[PET-MAD-S 1.6 (machine-learned potential)] Bi2S3, ultrathin sheet: mean 2D Young's modulus = 57.81 N/m